Calculated properties

We ran r2SCAN on trigonal Mg6PdTi5Br36 (10-10) (P321) and found that its surface energy per unit area is 0.2 J m⁻².
When the (001) surface of MgZrRh2 (P4/mmm) is calculated with r2SCAN, the surface energy per unit area is 1.6 J m⁻².
When monoclinic Ag20Bi3TcOF31 (20-1) (Cm) is calculated with r2SCAN, the surface energy per unit area is 0.4 J m⁻².
We ran r2SCAN+U on the (01-15) surface of HfVO3 (R-3) and found that its surface energy per unit area is 1.5 J m⁻².
When trigonal PaAlC2 (11-20) (P3m1) is calculated with r2SCAN, the surface energy per unit area is 1.5 J m⁻².
When rhombohedral NiB4 (01-12) (R-3m) (nonmagnetic calculation) is calculated with r2SCAN, the surface energy per unit area is 2.0 J m⁻².
We ran r2SCAN on trigonal Sr2LaN2Cl (0001) (P-3m1) and found that its surface energy per unit area is 0.6 J m⁻².
We ran r2SCAN+rVV10 on orthorhombic MgCdHfS4 (101) (Imma) and found that its surface energy per unit area is 0.7 J m⁻².
When the (311) surface of Ta4Ir2N (Fd-3m) is calculated with r2SCAN, the surface energy per unit area is 2.7 J m⁻².
When the (001) surface of TaPt (P4/nmm) is calculated with r2SCAN, the surface energy per unit area is 2.2 J m⁻².
When orthorhombic Be2GaSi2N5 (401) (C222_1) is calculated with r2SCAN (remark: may be polar), the surface energy per unit area is 2.7 J m⁻².
We ran r2SCAN on a (001) slab of monoclinic K2(NO2)(NO3) (P2_1/m) and found that its surface energy per unit area is 0.2 J m⁻².